Computed values

Zr6RuO [R-3, #148] | r²SCAN | net magnetic moment: 0.00 μB per atom
Co2Ni4Cu [I4/mmm, #139] | r²SCAN | shear modulus: 94 GPa | Young's modulus: 246 GPa
kesterite Ag2ZnSnTe4 | r²SCAN | bulk modulus: 43 GPa
CaGa2SnAs4 [I-42m, #121] | HSEsol | volume: 26.5 Å³ per atom
ordered AgGaSe0.5S1.5 [C2, #5] | r²SCAN | volume: 22.3 Å³ per atom
Y2SeO6 [P212121] | r²SCAN | net magnetic moment: 0.00 μB per atom
Ti3SnN2 [P63/mmc, #194] | r²SCAN | volume: 12.6 Å³ per atom
PmAg3Te3 [R-3, #148] | r²SCAN, on the structure from HSE06 | electronic permittivity in r2SCAN: 10.12
LaTiSbO6 [P312, #149] | r²SCAN | lattice thermal conductivity along a at 300 K by the Boltzmann equation in r2SCAN: 5.30 W/(m K) | lattice thermal conductivity along b at 300 K by the Boltzmann equation in r2SCAN: 5.30 W/(m K) | lattice thermal conductivity along c at 300 K by the Boltzmann equation in r2SCAN: 4.27 W/(m K) | free path beyond which half of the heat is carried at 300 K by the Boltzmann equation in r2SCAN: 15.6 nm | mean lattice thermal conductivity with one isotope of each element at 300 K by the Boltzmann equation in r2SCAN: 4.96 W/(m K) | share of the heat-carrying phonons' scattering that is by four-phonon collisions at 300 K by the Boltzmann equation in r2SCAN: 5.0 %
Zr2GeN [P63/mmc, #194] | r²SCAN | bulk modulus: 166 GPa
Pd2AsSe [P-6m2, #187] | r²SCAN+rVV10 | spin polarisation of the current, negative for the minority spin: 0.00 % | root-mean-square Fermi velocity: 5.83 10⁵ m/s | lowest plasma frequency of any direction: 5.40 eV | resistivity times mean free path: 10.1 10⁻¹⁶ Ω m² | resistivity times mean free path, along the best axis: 9.1 10⁻¹⁶ Ω m² | resistivity times mean free path, along the worst axis: 10.8 10⁻¹⁶ Ω m²
BeSnP2 [I-42d], temperature: 300 | GGA-PBEsol | lattice thermal conductivity along c at 300 K by the Boltzmann equation in PBEsol: 29.16 W/(m K)